With r²SCAN, we obtain for LiBi3S5 (C2/m) an effective mass of holes at 12° to the ab-plane normal of 0.55 m_e, a hole effective mass along [010] of 0.92 m_e and a hole effective mass at 12° from the a axis of 1.4 m_e.
With r2SCAN+U+rVV10, we obtain for RbCaTiCl6 (C2/c) a hole effective mass at 4° from the a axis of 8.6 m_e and a hole effective mass along [010] of 48 m_e.
Calculations on orthorhombic BeKLuS$_{3}$ (Cmcm, no. 63) with r²SCAN yield a hole effective mass along the a axis of 0.30 m_e, an effective hole mass along the crystallographic c axis of 4.5 m_e and a hole effective mass along [010] of 6.0 m_e.
Calculations on monoclinic LiNa$_{2}$Np$_{3}$Se$_{6}$ (C2/m, no. 12) with r2SCAN+rVV10 yield a hole effective mass along [010] of 1.0 m_e, a hole effective mass at 5° from the a axis of 1.1 m_e and an effective mass of holes at 5° to the ab-plane normal of 10 m_e.
With r2SCAN+rVV10, we obtain for triclinic BiBr$_{6}$CsCu (P1, no. 1) an effective hole mass along a direction tilted 6° from the c axis of 2.2 m_e, an effective mass of holes in a direction inclined at 8° to [110] of 3.2 m_e and an effective mass of holes in a direction inclined at 6° to [1$\bar{1}$0] of 4.9 m_e.
With r2SCAN+rVV10, we obtain for LiTlNpSe3 (Cmcm) a hole effective mass along the a axis of 1.6 m_e, a hole effective mass along [010] of 2.7 m_e and an effective hole mass along the crystallographic c axis of 3.1 m_e.
With r2SCAN+U, we obtain for rhombohedral AlF$_{6}$Fe (R$\bar{3}$, no. 148) a hole effective mass in the ab plane of 38 m_e.
Calculations on rhombohedral GaSb$_{5}$Sn$_{4}$ (R3m, no. 160) with r2SCAN+rVV10 yield a hole effective mass in the ab plane of 0.99 m_e and an effective hole mass along the crystallographic c axis of 0.14 m_e.